Simulation summary

NiAl/CdSe (10-10) stack by r²SCAN with HSE06 band edges (remark: this method failed a lab check: a barrier's change between two contacts on one III–V crystal; this method failed a lab check: a barrier's change between two nitrides or other such compounds on Si or Ge) => n-type Schottky barrier -0.121 eV, p-type Schottky barrier 1.54 eV
NbP (103) on a CdF2 (111) substrate by r²SCAN+rVV10 (remark: this method failed a lab check: work of separation) => ideal work of separation (W_sep) 0.908 J/m²
ZnF2 (101) on a monoclinic Ga2O3 (100) substrate by r²SCAN+rVV10 with HSE06 band edges => VBM of ZnF2 relative to Ga2O3 -0.794 eV, CBM of ZnF2 relative to Ga2O3 1.19 eV
TiSb2 (110) on a RuO2 (100) substrate by r²SCAN+rVV10 => ideal work of separation (W_sep) 3.34 J/m², shortest interatomic distance across the interface 1.86 Å, ΔΦ (TiSb2 relative to RuO2) -0.928 eV
vertical HfSSe/PdS2 heterostructure of monolayers by r²SCAN+rVV10 with HSE06 band edges => CBM of HfSSe relative to PdS2 -0.771 eV
junction between AgTaO3 and NaSbO3 on a (001) SrTiO3 substrate by a dielectric-dependent hybrid+SOC (remark: this method failed a lab check: barrier for electrons) => CBM of NaSbO3 relative to AgTaO3 -1.29 eV
P42/mnm RuO2(100) on Fm-3m PtIn2(111), fit 3 by r²SCAN+rVV10 => ideal work of separation (W_sep) 1.24 J/m², shortest interatomic distance across the interface 2.09 Å, ΔΦ (RuO2 relative to PtIn2) 1.52 eV
TaSi2 on GaP(001) by r²SCAN with HSE06 band edges (remark: this method failed a lab check: a barrier's change between two contacts on one III–V crystal; this method failed a lab check: a barrier's change between two nitrides or other such compounds on Si or Ge) => n-type Schottky barrier 1.32 eV, p-type Schottky barrier 0.911 eV